LaRhGa3 in I4mm was studied in PET-OMAD-S (machine-learned potential), where its elastic stiffness constant C44 equals 18.97 GPa, its ν_VRH equals 0.385, its polycrystalline longitudinal elastic wave velocity vl equals 3.859 km/s, its polycrystalline shear wave velocity equals 1.666 km/s and its θD^el equals 209.3 K.

Within GGA-PBEsol, tetragonal HgCu2SiSe4 in I-42m, no. 121 (remark: without LO-TO splitting) is found to have an ω_max(Γ) of 400 1/cm.

Within GAM, InAl4P4Sb in R3m (+3% uniaxial strain along [11-20], other dimensions held) is found to have a strain-induced change in total energy of 8.028 meV/atom and a longitudinal stress in uniaxial tension (+) or compression (−) of 3.617 GPa.

Within r²SCAN, Fr2CsH3 in I4/mmm (on the lattice of Fr2RbH3) is found to have a mean distance to the closest neighbouring atom of 3.147 Å and an average distance from the Cs site to its 6 nearest neighbors of 3.165 Å.

Within HSE, NaLi2LaP2 in P-3m1 is found to have a mean atomic volume of 19 A^3/atom.

Within HSE, tetragonal FeNb5 in P4/mmm, no. 123 is found to have a calculated band-gap energy of 0.0 eV.

Within r²SCAN, trigonal Bi2CaO6 in P-31m, no. 162 is found to have a formation enthalpy of -1.5 eV per atom.

Within rSCAN, tetragonal TaO in P4/nmm, no. 129 (ε = +2.4% along [001], all other strain components zero) is found to have a calculated band-gap energy of 0.0 eV.